| crystal | space group | theory | electron-phonon coupling strength calculated with r2SCAN at a hole concentration of 0.1 per atom | logarithmic average frequency of the Eliashberg function α²F(ω) from r2SCAN with 0.1 doped holes per atom [meV] | r2SCAN superconducting transition temperature from anisotropic theory with 0.1 holes per atom [K] | r2SCAN superconducting transition temperature at a doping of 0.1 holes per atom [K] | measured |
|---|---|---|---|---|---|---|---|
| diamond cubic Si | Fd-3m | r²SCAN | 0.35 | 31.8 | 0.5 | 0.5 | Si (Fd-3m): superconducting temperature = 0.4 K (heavily boron-doped) |
| 3R-MoS2 | R3m | r²SCAN | 0.42 | 24.4 | 1.6 | 1.4 | MoS2 (1T, P-3m1): superconducting temperature = 4 K (magnetic and heat capacity) |